Simulation summary

[DFT-r2SCAN] Fe3Se4S2 (Pm): conduction-band density-of-states effective mass = 3.0 m_0, conduction-band effective DOS at 300 K = 1.3e+20 cm^-3, energy separation between the two lowest conduction bands = 0.04 eV, mh* = 0.94 m_0, DOS effective mass m*_DOS (holes) = 1.4 m_0, effective density of states in the valence band at 300 K = 4.1e+19 cm^-3
[DFT-r2SCAN] NaMgHgF5 (C2/c): conduction-band density-of-states effective mass = 0.80 m_0, conduction-band effective DOS at 300 K = 1.8e+19 cm^-3, energy separation between the two lowest conduction bands = 2.08 eV, mh* = 12 m_0, DOS effective mass m*_DOS (holes) = 14 m_0, effective density of states in the valence band at 300 K = 1.4e+21 cm^-3
[DFT-r2SCAN] KFeHfS3 (P2_1/m): conduction-band density-of-states effective mass = 0.98 m_0, conduction-band effective DOS at 300 K = 2.4e+19 cm^-3, energy of the next same-spin conduction band above the lowest conduction band = 0.37 eV, mh* = 10 m_0, DOS effective mass m*_DOS (holes) = 11 m_0, effective density of states in the valence band at 300 K = 8.6e+20 cm^-3
[r2SCAN+U+rVV10] Cs3FeCl5 (I4/mcm): conduction-band density-of-states effective mass = 12 m_0, conduction-band effective DOS at 300 K = 1.1e+21 cm^-3, energy of the next same-spin conduction band above the lowest conduction band = 0.00 eV, energy separation to the opposite-spin conduction band minimum = 1.25 eV, DOS effective mass m*_DOS (holes) = 12 m_0, effective density of states in the valence band at 300 K = 1e+21 cm^-3
[r2SCAN+rVV10] C10H4ClNO2S2 (Pnma): conduction-band density-of-states effective mass = 5.5 m_0, conduction-band effective DOS at 300 K = 3.2e+20 cm^-3, energy separation between the two lowest conduction bands = 0.00 eV, mh* = 2.3 m_0, DOS effective mass m*_DOS (holes) = 2.1 m_0, effective density of states in the valence band at 300 K = 7.8e+19 cm^-3
[DFT-r2SCAN] BaTe2O6 (Cmcm): conduction-band density-of-states effective mass = 1.2 m_0, conduction-band effective DOS at 300 K = 3.3e+19 cm^-3, energy separation between the two lowest conduction bands = 1.46 eV, mh* = 2.5 m_0, DOS effective mass m*_DOS (holes) = 5.6 m_0, effective density of states in the valence band at 300 K = 3.4e+20 cm^-3
[DFT-r2SCAN] CdGeO3 (C2/c): conduction-band density-of-states effective mass = 0.29 m_0, conduction-band effective DOS at 300 K = 3.8e+18 cm^-3, energy separation between the two lowest conduction bands = 3.22 eV, mh* = 3.0 m_0, DOS effective mass m*_DOS (holes) = 4.7 m_0, effective density of states in the valence band at 300 K = 2.6e+20 cm^-3
[r2SCAN+rVV10] PdN2O2 (R-3m): conduction-band density-of-states effective mass = 10 m_0, conduction-band effective DOS at 300 K = 8.4e+20 cm^-3, energy separation between the two lowest conduction bands = 0.67 eV, mh* = 6.6 m_0, DOS effective mass m*_DOS (holes) = 12 m_0, effective density of states in the valence band at 300 K = 1.1e+21 cm^-3